gas-phase ligand exchange between MoO(CH$_3$)Cl$_3$ and Al(CH$_3$)$_3$ to form MoO(CH$_3$)$_2$Cl$_2$ and Al(CH$_3$)$_2$Cl by transition-state theory with Eckart tunneling on ωB97M-V//ωB97X-D3(BJ) (remark: not checked against measurements; overstated, as the saddle lies below the reactants) => log10 per-collision reaction probability (HPL, 100 °C) -3.4, log10 per-collision reaction probability (HPL, 200 °C) -4.1, log10 per-collision reaction probability (HPL, 300 °C) -4.5, log10 per-collision reaction probability (HPL, 400 °C) -4.8
a-InGaZnO (In:Ga:Zn = 3:1:1), O atom (bonded to 3 In and 1 Zn; 3.18 Å from the defect) at an O vacancy (charge 0; the missing O was bonded to 2 In and 2 Zn; nearest metals Zn at 1.4 Å, Zn at 1.5 Å, In at 2.4 Å, In at 2.6 Å and Zn at 3.6 Å) by r2SCAN meta-GGA (remark: such values missed their lab check; a learned potential made the glass) => ¹⁷O C_Q -2.29 MHz, electric-field-gradient (EFG) asymmetry η 0.58
reaction Mo2N(s) + MoCl4(g) → 2 MoCl2(s) + MoN(s) by optB88-vdW//rev-vdW-DF2 (remark: this method missed its lab check, putting depositions too far uphill) => reaction energy from total electronic energies -2.72 eV, Gibbs free energy change at 200 °C for gaseous reactants and products each at 1 bar -1.44 eV, Gibbs free energy change at 300 °C for gaseous reactants and products each at 1 bar -1.19 eV, Gibbs free energy change at 400 °C for gaseous reactants and products each at 1 bar -0.94 eV
In-Zn-O in the amorphous phase (In:Zn at. ratio 1:2), Zn atom (bonded to 4 O; 3.40 Å from the defect) at an O vacancy holding one H (charge -1; as H on metal; the missing O was bonded to 3 In and 1 Zn; nearest metals In at 2.2 Å, In at 2.2 Å, Zn at 2.3 Å, In at 2.3 Å and In at 3.1 Å) by r2SCAN meta-GGA (remark: such values missed their lab check; a learned potential made the glass; it may ionize in a larger cell; metals trap two of the electrons, and in HSE06 such forms are almost never as stable as charge +1; the sign means little, as η is near 1) => ⁶⁷Zn quadrupole coupling C_Q (eQV_zz/h) -16.1 MHz, electric-field-gradient (EFG) asymmetry η 0.97
dangling O bond (O bonded to only one Si) near the amorphous SiO$_2$/single-layer MoS$_2$ interface, 0.7 angstroms inside the SiO$_2$ (amorphous) from interface 2 by HISS (remark: one site in one model; shallow levels aren't counted; includes a wider rearrangement of the stack; the defect moves or rebonds away from this site) => most stable charge state for E$_F$ at the valence band maximum of monolayer MoS$_2$ 1 e, most stable charge state for E$_F$ at the CBM of single-layer MoS$_2$ -1 e
tetragonal SrTiO$_3$, Mg-on-Ti substitution complexed with an O-site vacancy, charge +1, spin 1/2, on the O site with 4 Sr and 2 Ti at a mean 2.49 Å, about C1 symmetry, nucleus: Sr with 12 O at 2.63 to 2.93 Å, 2.89 Å from the atom with the most spin by r²SCAN on HSE06 geometries (remark: this charge is never the stable one; some of the distortion may be the host's own) => net spin within the atom's Voronoi cell -0.003 electrons
tetragonal Ru$_2$Al$_3$ in I4/mmm, Nb diffusing by the vacancy mechanism, Nb substituting for Ru together with an Ru vacancy as the initial state, whose lowest-energy solute-vacancy complex places Nb on an Al site by PBEsol on r²SCAN geometries (remark: not checked against measurements; the host rearranges differently round the pair and the lone vacancy) => binding energy of the solute–vacancy pair (positive values mean binding) 0.16 eV
monoclinic ZrO2 in P21/c, N on O's site next to Sc on Zr's site, charge +1, spin 1/2, on the O site with 3 Zr at a mean 2.09 Å, about C1 symmetry, nucleus: O with 3 Zr at 2.06 to 2.13 Å, 2.75 Å from the atom with the most spin by HSE06 hybrid DFT => ¹⁷O Fermi contact term -8.32 MHz, ¹⁷O anisotropic hfi parameter (A∥ − a)/2 -4.32 MHz, nuclear quadrupole coupling constant of ¹⁷O -0.87 MHz, EFG asymmetry (V$_{xx}$ − V$_{yy}$)/V$_{zz}$ 0.28, net spin within the atom's Voronoi cell 0.025 electrons, s-orbital spin population in the atom's PAW sphere 0.001 electrons
orthorhombic YPtGe$_2$ in Immm, r2SCAN-relaxed structure, a < b < c by HSE06 + Boltzmann transport with a constant mean free path (remark: not checked against measurements) => orbital contribution to the transverse MR ratio (3-axis avg., B·λ = 100 T·nm) 3.1 %, orbital contribution to the transverse MR ratio (3-axis avg., B·λ = 1000 T·nm) 67 %, longitudinal orbital MR ratio [ρ(B) − ρ(0)]/ρ(0) at Bℓ = 100 T nm, three-axis mean 1.5 %, longitudinal orbital MR ratio [ρ(B) − ρ(0)]/ρ(0) at Bℓ = 1000 T nm, three-axis mean 26 %
O diffusion along the coincidence interface of Mo(110) with N-terminated WC-type TaN(0001), near-coincidence 15:14 cell, rotated through 0.4°, TaN layer under 1.4% and -0.7% in-plane strain by DFT (PBEsol) (remark: the same calculation in r2SCAN missed its lab check; an idealized interface) => relative energy of substitutional O, referenced to the most stable O state there 1.01 eV
In-Zn-O in the amorphous phase (In:Zn at. ratio 1:1), In atom (bonded to 6 O; 3.68 Å from the defect) at an O vacancy holding two H (charge 0; as two H on metals; the missing O was bonded to 2 In and 2 Zn; nearest metals Zn at 2.0 Å, In at 2.1 Å, Zn at 2.5 Å, In at 2.7 Å and In at 3.4 Å) by r2SCAN meta-GGA (remark: not checked against measurements; a learned potential made the glass; the structure isn't a minimum in HSE06; with the core hole its sign may differ) => initial-state ΔBE(In 1s) vs. the In mean in the defect-free film -0.10 eV, initial-state ΔBE(In 1s) vs. the same atom without the defect -0.07 eV
amorphous InGaZnO$_4$ with a low mass density of 4.75 g cm⁻³, O atom (bonded to 3 Ga; 3.12 Å from the defect) at an O vacancy (charge +2; the missing O was bonded to 2 Ga and 2 Zn; nearest metals Ga at 1.7 Å, Zn at 2.1 Å, Ga at 2.5 Å, Zn at 2.7 Å and Ga at 3.1 Å) by r2SCAN meta-GGA (remark: not checked against measurements; a learned potential made the glass; includes a lasting rearrangement of the glass; without the cell's charged background, about 0.2 eV higher per unit of positive charge; with the core hole its sign may differ) => initial-state ΔBE(O 1s) vs. the O mean in the defect-free film 0.66 eV, initial-state ΔBE(O 1s) vs. the same atom without the defect 0.31 eV
reaction AlH2(dmap)* → AlH(dmap)* + H* on Al/Cu-terminated η2-CuAl(001) (axes b < c < a), dmap: 1-dimethylamino-2-propoxide by harmonic transition-state theory on r²SCAN+rVV10//rev-vdW-DF2 (remark: the same calculation in rev-vdW-DF2 missed its lab check on barriers) => 200 °C forward rate constant, log10(k/s⁻¹) 4.5, 300 °C forward rate constant, log10(k/s⁻¹) 6.1, 400 °C forward rate constant, log10(k/s⁻¹) 7.2, lg(k$_{rev}$/s⁻¹) at 300 °C, site-normalised, unit coverages 9.2, base-10 logarithm of the reactive sticking coefficient at 300 °C 0.0
gaseous LaCl3(CO)⁺, doublet, cation of: carbonyltrichlorolanthanum by ωB97X-D3(BJ) => maximum Hirshfeld atomic spin population for Cl 0.51, Hirshfeld ρ$_s$(CO ligand) 0.00
bixbyite Y$_2$O$_3$, Al-on-Y substitution complexed with a Ge-on-Y substitution, charge 0, spin 1/2, on the Y site with 6 O at a mean 2.28 Å and the Y site with 6 O at a mean 2.28 Å, about C1 symmetry, nucleus: O with 1 Ge at 1.89 Å and 3 Y at 2.37 to 2.47 Å, 1.89 Å from the atom with the most spin by r²SCAN on HSE06 geometries (remark: this charge is never the stable one; in a test radical the isotropic part was over 25% off the all-electron value) => ¹⁷O Fermi contact term -65.4 MHz, ¹⁷O anisotropic hfi parameter (A∥ − a)/2 -16.4 MHz
orthorhombic HfO$_2$ in Pca2$_1$, Al-on-Hf substitution complexed with an Al-on-Hf substitution, charge -1, spin 1/2, about C1 symmetry, nucleus: O with 1 Al at 1.86 Å and 1 Hf at 2.20 Å, with the most spin by PBEsol on HSE06 geometries (remark: this charge is never the stable one; the electron may be partly the host's own) => ¹⁷O Fermi contact term -28.5 MHz, ¹⁷O anisotropic hfi parameter (A∥ − a)/2 -91.9 MHz, nuclear quadrupole coupling constant of ¹⁷O -9.14 MHz, net spin within the atom's Voronoi cell 0.599 electrons
Ge in Fd-3m, ordered alloy with Ga substituting for 1 of 16 Ge atoms, cell formula Ge$_{15}$Ga, SG F-43m, charge 0, shear plane (111), shear direction [11-2], other σ$_{ij}$ = 0 by HSE06 on r²SCAN geometries (remark: on a coarse k-mesh that may miss the band edges) => E$_{LUMO}$ − E$_{HOMO}$ at the r²SCAN σ$_{max}$ (0 in case of carrier doping by the impurity) 0.00 eV
In-Ga-O in the amorphous phase (In:Ga at. ratio 1:5), O atom (bonded to 2 In and 1 Ga; 3.96 Å from the defect) at interstitial H (charge -1; as H on metal; nearest metals Ga at 1.5 Å, Ga at 2.7 Å, Ga at 2.8 Å, Ga at 2.9 Å and Ga at 3.1 Å) by HSE06 on r²SCAN geometries (remark: such values missed their lab check; a learned potential made the glass; usually not the lowest form at this charge) => ¹⁷O C_Q -3.86 MHz
reaction Si2H6* → 2 SiH3* on Si-terminated IrSi(011) (axes b < a < c) precovered with 4.4 PF3 per nm², surface cell area 1.57 nm² by RPBE//rev-vdW-DF2 (remark: only an estimate, as no saddle converged; it binds differently on the clean surface; the clean surface's value is doubtful; further bonds break past the saddle) => transition-state energy relative to that on the clean surface, both referenced to the gas phase 1.31 eV
interstitial oxygen in amorphous indium gallium oxide (In:Ga = 2:1), at a site where it rests at charge 0 as a peroxide ion, with O bonded to In at 2.18 Å, In at 2.23 Å, In at 2.26 Å, and O bonded to In at 2.17 Å, In at 2.43 Å, In at 2.56 Å, Fermi level at the conduction band minimum, against ½O2 by HSE06 hybrid DFT (remark: a learned potential made the glass; not checked against measurements, and a related check on crystals missed; one site in one model) => E$_{form}$, charge state -2 -0.84 eV
corundum (Al$_2$O$_3$), C-on-O substitution complexed with a Ca-on-Al substitution, charge 0, spin 1/2, about C1 symmetry, nucleus: Al with 5 O at 1.85 to 1.99 Å and 1 C at 2.14 Å, 2.14 Å from the atom with the most spin by DD-PBE0 on HSE06 geometries (remark: this charge is never the stable one) => ²⁷Al C$_Q$ -3.10 MHz, net spin within the atom's Voronoi cell 0.047 electrons
F at the Σ17 (530)[001] symmetric tilt grain boundary in bcc Mo, 1.15 solute atoms per nm² by r2SCAN meta-GGA (remark: this method missed its lab check) => segregation energy at the most favorable segregation site, referenced to the lowest-energy bulk Mo site (negative means segregation is favorable) -2.38 eV
polar orthorhombic (Pca21) ZrO2 with Sc on 3.12% of the cation sites and H on 1.56% of the anion sites, stress-free, one quasi-random Zr31ScO63H cell, single domain, axis 1 the long one and 3 along the polarization as counted from fluorite by DFT (PBEsol) (remark: not checked against measurements) => piezoelectric coefficient d$_{33}$ -2.3 pm/V, piezoelectric coefficient d$_{31}$ -2.2 pm/V, piezoelectric coefficient d$_{32}$ -3.1 pm/V, piezoelectric coefficient d$_{15}$ -3.0 pm/V, piezoelectric coefficient d$_{24}$ 9.2 pm/V, clamped-film piezoelectric coefficient d33,f along c -4.06 pm/V
Aurivillius-phase SrBi$_2$Ta$_2$O$_9$ in Cmc2$_1$, Ir-on-Sr substitution, μ$_i$ = μ$_i$(pure element) for every species by HSE06 hybrid DFT (remark: a hybrid suits this metal reservoir poorly; not checked against measurements) => formation energy with the Fermi level at midgap 7.84 eV, ground-state defect charge for E$_F$ − E$_V$ = E$_g$/2 1 e, charge-state +3 formation energy (E$_F$ at the VB maximum) 3.58 eV, charge-state +2 formation energy (E$_F$ at the VB maximum) 4.64 eV, charge-state +1 formation energy (E$_F$ at the VB maximum) 5.96 eV, charge-state -1 formation energy (E$_F$ at the VB maximum) 11.44 eV
clean Pt(111), ordered monolayer of C6H6O (R-OH → RO* + ½ H2, R = phenyl), molecules packed at 5 per nm², 2 to a cell by r²SCAN+rVV10 on rev-vdW-DF2 geometries (remark: not checked against measurements) => energy of reaction per attached molecule starting from the unfunctionalised substrate and the gas (negative if downhill) -0.16 eV, work function Φ of the uncoated substrate 5.84 eV
ZnTe, Co-on-Zn substitution, total spin moment of 3 μB in the 0 charge state and 2 μB in the -1 charge state by r2SCAN meta-GGA (remark: such values missed their lab check) => structural relaxation energy of the q = 0 state from the atomic positions of the q = -1 state 0.16 eV, S$_{HR}$ in charge state 0, from the geometry of charge state -1 12, effective phonon energy at charge 0, 0/-1 configuration coordinate 11 meV, structural relaxation energy of the q = -1 state from the atomic positions of the q = 0 state 0.15 eV, S$_{HR}$ in charge state -1, from the geometry of charge state 0 11, effective phonon energy at charge -1, 0/-1 configuration coordinate 11 meV
cubic Ag in Fm-3m, freestanding 0.71-nm-thick (111)-oriented thin film, slab of 3 atomic layers, ordered H adlayer (6.9 atoms/nm²) on the top surface, 300 K, transport along [1-21] by r2SCAN meta-GGA (remark: not checked against measurements; the adsorbed layer is unstable against desorbing as molecules) => ballistic conductance divided by width (G$_b$/W) 5.54 G₀/nm, ballistic conductance per unit cross-sectional area 0.604 ×10¹⁵ S/m², (G$_{bal}$/A)/(G$_{bal}$/A)_bulk 0.696, σ/σ$_{bulk}$ in the constant relaxation time approximation with τ = τ$_{bulk}$ 0.501, ballistic conductance relative to the clean film along the same crystal direction 0.663
Sn at the coincidence interface of Ru(0001) with N-terminated TiN(111), one solute atom per 1.01 nm², matched at 16:13 surface cells, rotated by 13.9°, TiN strained by 0.3% and 0.3% by RPBE (remark: the same calculation in r2SCAN missed its lab check; an idealized interface, with no sites tried inside the TiN) => Rice-Wang strengthening energy per solute atom (positive = strengthening, negative = embrittling), solute remaining on the TiN surface -1.99 eV
shorted metal-ferroelectric-metal structure of Pca2_1 Hf$_{0.5}$Zr$_{0.5}$O$_2$(001) with W(110) as top and bottom electrodes, film 8 cation planes thick, ordered alloy, bcc W coherently strained to the film, abrupt single-domain model, polarization relative to cubic fluorite, V for every outermost cation and 1/2 O added per outermost cation at the top interface, polarized away from the top interface by PBEsol with a finer k-mesh on r²SCAN+rVV10 geometries (remark: the same calculation in HSE06 missed its lab check; sensitive to spin) => n-type Schottky barrier with polarisation pointing away from the interface 1.74 eV, electron Schottky barrier height with polarization pointing toward the interface 1.74 eV, p-type SBH (polarization away from the interface) 2.34 eV, E$_F$ − E$_V$ at the interface that the polarisation points towards 2.34 eV
amorphous SiO$_2$ surface carrying 4.1 × 10¹⁴ OH/cm², band of the symmetric N-C stretch of CH3 bonded to N (one mode per cell) at the reacting site before the step O-H* + (O)2Hf(C5H5)(NMe2)* → (O)3Hf(C5H5)* + HNMe2 (earlier: HfCp(NMe2)3 binds at O-H and loses NMe2 as HNMe2, then the grafted group loses NMe2 as HNMe2 to another O-H), cell area 1.5 nm² by DFT (PBEsol) (remark: such values missed their lab check in r2SCAN+rVV10; one small patch, and a learned potential made the glass) => band position (harmonic approximation) 959 cm⁻¹
Ga-Zn-O in the amorphous phase (Ga:Zn at. ratio 1:1), Zn atom (bonded to 4 O at 1.91 to 1.98 Å), pristine, quenched model 8 by r2SCAN meta-GGA (remark: such values missed their lab check; a learned potential made the glass) => ⁶⁷Zn quadrupole coupling C_Q (eQV_zz/h) 12.0 MHz, electric-field-gradient (EFG) asymmetry η 0.82
planar-constrained hexagonal h-ZnO with 16.7% of the cations replaced by Na and 16.7% by Y, σ = 0, single SQS configuration, Zn$_{32}$Na$_8$Y$_8$O$_{48}$ by DFT (PBEsol) (remark: not checked against measurements) => energy above the wurtzite phase 42.7 meV per formula unit